Calculated properties

Na2BeB2O5 (C2/c, No. 15) was studied in r2SCAN, where its density equals 2.53 g/cm³, its energy above competing phases equals -14 meV/atom and its cohesive energy equals 5.81 eV/atom.
Within r2SCAN, beta-TiCu3 is found to have a density of 7.86 g/cm³, an energy above competing phases of 7 meV/atom, a cohesive energy of 4.19 eV/atom and a states at Fermi level of 0.64 per eV per atom.
Within r2SCAN, Na2InBi (P4/mmm, No. 123) is found to have a density of 5.68 g/cm³, a cohesive energy of 2.01 eV/atom and a states at Fermi level of 0.32 per eV per atom.
Co4O(PO4)2Cl (Pmn2_1, No. 31) was studied in r²SCAN+U, where its density equals 3.66 g/cm³ and its energy above competing phases equals 91 meV/atom.
Within PBE, LiAl2B2 (R-3m, No. 166) is found to have a density of 2.25 g/cm³, an energy above competing phases of 69 meV/atom, a cohesive energy of 4.28 eV/atom and a states at Fermi level of 0.25 per eV per atom.
Within r2SCAN, Na3LiCu2S3 (P4/nmm, No. 129) is found to have a density of 3.29 g/cm³, an energy above competing phases of 33 meV/atom and a cohesive energy of 3.36 eV/atom.
Within r²SCAN+U, Cr2ZrO8 (P-3m1, No. 164) is found to have a density of 3.23 g/cm³ and an energy above competing phases of -5 meV/atom.
Within PBE, Cs2Na2PdSn4 (C2/c) is found to have a density of 4.24 g/cm³, an energy above competing phases of 19 meV/atom and a cohesive energy of 2.53 eV/atom.
Within r²SCAN+D4, Si3H8O(OH)2 (P1, No. 1) is found to have a density of 1.31 g/cm³ and an energy above competing phases of 145 meV/atom.
When NaH4BO4 (triclinic, P-1) is measured, the density is 1.909 g/cm³ (specific gravity). Within r²SCAN+rVV10, NaH4BO4 (I4_1/a, No. 88) is found to have a density of 2.19 g/cm³, an energy above competing phases of 7 meV/atom and a cohesive energy of 4.46 eV/atom.
LiZrPtZn (F-43m, No. 216) was studied in PBEsol, where its density equals 9.61 g/cm³ and its states at Fermi level equals 1.79 per eV per atom.
Sr2YbNbO6 (P2_1/c, No. 14) was studied in r2SCAN, where its density equals 6.45 g/cm³, its energy above competing phases equals -42 meV/atom and its cohesive energy equals 6.20 eV/atom.
Within r2SCAN, PmPaO4 (I41/amd) is found to have a density of 9.05 g/cm³ and an energy above competing phases of 16 meV/atom.
K2NaP (P6_3/mmc, No. 194) was studied in r²SCAN+rVV10, where its density equals 1.84 g/cm³, its energy above competing phases equals -24 meV/atom and its cohesive energy equals 2.05 eV/atom.
RbNaSnS2 (Pnma, No. 62) was studied in r²SCAN+rVV10, where its density equals 3.31 g/cm³, its energy above competing phases equals 19 meV/atom and its cohesive energy equals 3.39 eV/atom.
Within r2SCAN, Li6TaNbO8 (P2, No. 3) is found to have a density of 4.95 g/cm³, an energy above competing phases of 4 meV/atom and a cohesive energy of 5.58 eV/atom.
MnCoIrSi (F-43m, No. 216) was studied in r2SCAN, where its density equals 11.23 g/cm³, its energy above competing phases equals -12 meV/atom, its cohesive energy equals 5.50 eV/atom and its states at Fermi level equals 0.22 per eV per atom.
KCu4Sb2Se2 (P4/mmm) was studied in r²SCAN+rVV10, where its density equals 6.21 g/cm³, its energy above competing phases equals 229 meV/atom, its cohesive energy equals 3.29 eV/atom and its states at Fermi level equals 0.32 per eV per atom.
FeNi5 (C2/m, No. 12) was studied in r2SCAN, where its density equals 9.02 g/cm³, its energy above competing phases equals 30 meV/atom, its cohesive energy equals 4.71 eV/atom and its states at Fermi level equals 0.80 per eV per atom.
Within r²SCAN+rVV10, CaCuAlP2 (P3m1, No. 156) is found to have a density of 3.50 g/cm³, an energy above competing phases of 39 meV/atom and a cohesive energy of 4.29 eV/atom.
Within r2SCAN, BaFeGe2O6 (I4/mmm, No. 139) is found to have a density of 4.69 g/cm³, an energy above competing phases of 83 meV/atom and a cohesive energy of 5.17 eV/atom.
KTcF6 (R-3, No. 148) was studied in r2SCAN, where its density equals 3.57 g/cm³, its energy above competing phases equals -44 meV/atom and its cohesive energy equals 4.15 eV/atom.
Within PBE, Eu2MgSiO6 (Fm-3m, No. 225) is found to have a density of 6.96 g/cm³, an energy above competing phases of 105 meV/atom, a cohesive energy of 5.64 eV/atom and a states at Fermi level of 0.83 per eV per atom.
In2ZrBr6 (Fm-3m, No. 225) was studied in r²SCAN+rVV10, where its density equals 4.69 g/cm³, its energy above competing phases equals 20 meV/atom and its cohesive energy equals 3.46 eV/atom.
Li3FeSiO5 (C2, No. 5) was studied in PBE+U, where its density equals 3.64 g/cm³.
Rb2UO4 (I4/mmm, No. 139) was studied in r²SCAN+rVV10, where its density equals 6.02 g/cm³, its energy above competing phases equals -97 meV/atom and its cohesive energy equals 5.60 eV/atom.
Within r2SCAN, K2BaBr6 (P4/mmm) is found to have a density of 3.72 g/cm³, an energy above competing phases of 93 meV/atom and a cohesive energy of 2.96 eV/atom.
As measured, K2NaInP2 (phase not stated) has a density of 2.813 g/cm³ (orthorhombic, X-ray density). Within r2SCAN, K2NaInP2 (Ibam) is found to have a density of 2.81 g/cm³, an energy above competing phases of -51 meV/atom and a cohesive energy of 2.58 eV/atom.
Mn3Fe2Co (P3m1, No. 156) was studied in r2SCAN, where its density equals 7.34 g/cm³, its cohesive energy equals 3.95 eV/atom and its states at Fermi level equals 0.58 per eV per atom.
Within r2SCAN, Cu3MgScS4 (P-43m) is found to have a density of 3.73 g/cm³, an energy above competing phases of 118 meV/atom and a cohesive energy of 4.24 eV/atom.
ScW3Re2B4 (Pmmm, No. 47) was studied in r2SCAN, where its density equals 14.59 g/cm³, its cohesive energy equals 7.20 eV/atom and its states at Fermi level equals 0.398 per eV per atom.
Within r2SCAN, Y4Co4Ga (C2/m) is found to have a density of 6.21 g/cm³, an energy above competing phases of 56 meV/atom, a cohesive energy of 4.47 eV/atom and a states at Fermi level of 0.60 per eV per atom.